First-principles data

We ran HSE06 on ordered Cd<sub>0.5</sub>Zn<sub>0.5</sub>Ga<sub>3</sub> [P4/mmm] and found that its lowest Γ-point phonon frequency excluding acoustic modes (imaginary reported as negative) is 21.81 cm^-1.
We ran PBEsol on TiMnAu4 [C2/m] and found that its lowest Γ-point phonon frequency excluding acoustic modes (imaginary reported as negative) is 65.25 cm^-1.
When B20 NiSi (+2.4% uniaxial strain along [111], other dimensions held) is calculated with r2SCAN, the lowest Γ-point phonon frequency excluding acoustic modes (imaginary reported as negative) is 113.0 cm^-1.
When Ga<sub>4</sub>NP<sub>2</sub>Bi [R3m] is calculated with SevenNet-l3i5 (machine-learned potential) (remark: doubtful: it relaxed to a cell whose proportions differ from the given one's by over 8%), the lowest Γ-point phonon frequency excluding acoustic modes (imaginary reported as negative) is 19.32 cm^-1.
When CdHgZn2S4 [I-4] (on the lattice of CdHgZn2Se4) is calculated with PBEsol, the lowest Γ-point phonon frequency excluding acoustic modes (imaginary reported as negative) is 44.87 cm^-1.
When ScZrTaO6 [P42nm] (-2.4% biaxial strain in the (001) plane) is calculated with MACE-MPA-0+D3(BJ) (machine-learned potential), the lowest Γ-point phonon frequency excluding acoustic modes (imaginary reported as negative) is 51.60 cm^-1.
When ordered Sn<sub>0.5</sub>Ge<sub>0.5</sub> [C2/m] (at 6 GPa) is calculated with PBEsol, the lowest Γ-point phonon frequency excluding acoustic modes (imaginary reported as negative) is 29.28 cm^-1.
When AuAg<sub>4</sub> [I4/m] (at 2.5 GPa) is calculated with PET-OMat-S (machine-learned potential), the lowest Γ-point phonon frequency excluding acoustic modes (imaginary reported as negative) is 84.54 cm^-1.
When GaSi2Ge [R3m] is calculated with PET-OMat-S (machine-learned potential), the lowest Γ-point phonon frequency excluding acoustic modes (imaginary reported as negative) is 100.9 cm^-1.
When HfReB2 [Amm2] is calculated with PBEsol, the lowest Γ-point phonon frequency excluding acoustic modes (imaginary reported as negative) is 140.6 cm^-1.
We ran AM05 on Ti<sub>2</sub>CuPb [P4/mmm] and found that its lowest Γ-point phonon frequency excluding acoustic modes (imaginary reported as negative) is 105.4 cm^-1.
We ran HSE06 on Nb<sub>2</sub>RuNi [P4/mmm] and found that its lowest Γ-point phonon frequency excluding acoustic modes (imaginary reported as negative) is 119.3 cm^-1.
When InBPSb [P2<sub>1</sub>/m] is calculated with HSE06, the lowest Γ-point phonon frequency excluding acoustic modes (imaginary reported as negative) is -185.6 cm^-1.
We ran r2SCAN on Cd5S3Se2 [I-4m2] and found that its lowest Γ-point phonon frequency excluding acoustic modes (imaginary reported as negative) is 36.15 cm^-1.
When YCu<sub>2</sub>Ga<sub>2</sub> [I4/mmm] is calculated with r2SCAN, the lowest Γ-point phonon frequency excluding acoustic modes (imaginary reported as negative) is 99.60 cm^-1.
When omega-phase Ti (-0.75% uniaxial strain along [0001]) is calculated with GFN1-xTB (tight binding), the lowest Γ-point phonon frequency excluding acoustic modes (imaginary reported as negative) is -51.54 cm^-1.
When InGa<sub>3</sub>P<sub>2</sub>As<sub>2</sub> [P3m1] (at 2 GPa) is calculated with r2SCAN, the lowest Γ-point phonon frequency excluding acoustic modes (imaginary reported as negative) is 47.35 cm^-1.
When Ni<sub>2</sub>MoWGe<sub>4</sub>Si<sub>4</sub> [C222] (on the lattice of Ti2MoWGe4Si4) is calculated with PET-OMat-S (machine-learned potential) (remark: doubtful: the cells may differ in a second way, such as a distortion that only some of them made, so their differences needn't come from the stated change), the lowest Γ-point phonon frequency excluding acoustic modes (imaginary reported as negative) is -88.73 cm^-1.
When Rh<sub>2</sub>Cu<sub>3</sub> [I4/mmm] (at 16 GPa) is calculated with r2SCAN, the lowest Γ-point phonon frequency excluding acoustic modes (imaginary reported as negative) is 115.9 cm^-1.
When Rh5Mg [Cmmm] is calculated with PET-OMAD-S (machine-learned potential), the lowest Γ-point phonon frequency excluding acoustic modes (imaginary reported as negative) is 142.5 cm^-1.
We ran PBEsol on AlLa<sub>2</sub> [C2/c] and found that its lowest Γ-point phonon frequency excluding acoustic modes (imaginary reported as negative) is 24.50 cm^-1.
We ran PBEsol on HfCrSi<sub>2</sub>C<sub>4</sub> [P3m1] and found that its lowest Γ-point phonon frequency excluding acoustic modes (imaginary reported as negative) is 54.29 cm^-1.
We ran r2SCAN+D3(BJ) on 1T-NbTe<sub>2</sub> [P-3m1] (at 2 GPa) and found that its lowest Γ-point phonon frequency excluding acoustic modes (imaginary reported as negative) is 116.2 cm^-1.
We ran PBEsol on B2NP [P3m1] (+1% biaxial strain in the (10-10) plane) and found that its lowest Γ-point phonon frequency excluding acoustic modes (imaginary reported as negative) is 269.6 cm^-1.